DFT results

SrMgAgSi2 (I-4m2, No. 119)
functional: r2SCAN meta-GGA
real relative permittivity (n² − k²) at 633 nm: 4.5
ε2 at 633 nm: 14

K4SnSiSe6 (P1)
functional: r2SCAN+rVV10
average volume per atom: 31 Å^3/atom

La4SiAs2 (I-42d)
functional: r2SCAN+rVV10
ε2^inter(0.5 eV): 29
ε2^inter(0.75 eV): 9.0
ε2^inter(1 eV): 11
ε2^inter(1.25 eV): 19
ε2^inter(1.5 eV): 19
ε2^inter(2 eV): 7.7

Y8NTe3S3 (R-3m, No. 166)
functional: r2SCAN+rVV10
reflectivity (450 nm): 32 %
reflectivity (550 nm): 42 %
reflectivity (633 nm): 47 %
reflectivity (650 nm): 48 %

ordered YGa0.5Al0.5 (Fm-3m, No. 225)
functional: r2SCAN meta-GGA
4d orbital population per Y atom (occupied states): 2.2
Y 4d-band center vs. EF (occupied states): -2.22 eV
4s orbital population per Ga atom (occupied states): 1.2
Ga 4s-band center vs. EF (occupied states): -6.57 eV
4p orbital population per Ga atom (occupied states): 2.2
Ga 4p-band center vs. EF (occupied states): -2.34 eV

Cs3Na(O2)4 (I-42m)
functional: r2SCAN meta-GGA
magnetic moment: 0.0 μB per atom

TlReCl4 (P-1, No. 2)
functional: r2SCAN+rVV10
Re–Re nearest-neighbor distance: 2.24 angstrom
nearest-neighbour Re–Cl distance: 2.32 angstrom
nearest-neighbour Tl–Cl distance: 3.08 angstrom

La6Sn2CN (Fm-3m, No. 225)
functional: r2SCAN meta-GGA
bulk modulus B: 70 GPa

Nd3ReO7 (Cmcm, No. 63)
functional: r2SCAN meta-GGA
5d orbital population per Nd atom (occupied states): 1.2
Nd 5d-band center vs. VBM (occupied states): -4.40 eV
5d orbital population per Re atom (occupied states): 4.3
Re 5d-band center vs. VBM (occupied states): -4.73 eV
2p orbital population per O atom (occupied states): 4.9
O 2p-band center vs. VBM (occupied states): -4.06 eV

CuAu8In2 (Immm, No. 71)
functional: r2SCAN meta-GGA
average volume of copper atoms by Bader partitioning: 11.5 Å^3
average volume of gold atoms by Bader partitioning: 19.6 Å^3
average volume of indium atoms by Bader partitioning: 17.4 Å^3

Sr2PdTeO6 (C2/m)
functional: r2SCAN meta-GGA
4d orbital population per Pd atom (occupied states): 8.6
Pd 4d-band center vs. VBM (occupied states): -1.96 eV
5s orbital population per Te atom (occupied states): 0.7
Te 5s-band center vs. VBM (occupied states): -10.03 eV
5p orbital population per Te atom (occupied states): 1.2
Te 5p-band center vs. VBM (occupied states): -6.04 eV

CsKCuCl4 (P2_1/m, No. 11)
functional: HSE06 hybrid DFT
largest unsigned sphere-projected magnetic moment among copper sites: 0.67 μB

Y4GeAs2Se (P2/m, No. 10)
functional: r2SCAN meta-GGA
ε2^inter(0.5 eV): 19
ε2^inter(0.75 eV): 16
ε2^inter(1 eV): 12
ε2^inter(1.25 eV): 11
ε2^inter(1.5 eV): 9.8
ε2^inter(2 eV): 9.1

layered Li2MnO3 (C2/m)
functional: r2SCAN+U
mean Bader effective charge QB of Li: 0.90 e
mean Bader effective charge QB of Mn: 1.98 e
mean Bader effective charge QB of O: -1.26 e

CaCo2SbN (Cmcm, No. 63)
functional: r2SCAN meta-GGA
highest spin moment in any atom-centred sphere: 1.08 μB
energy of the most stable non-altermagnetic spin configuration with respect to the most stable altermagnetic one: -62 meV per magnetic atom

CsHo(SeO4)2 (P-3)
functional: r2SCAN meta-GGA
electron effective mass m*: 0.63 m_e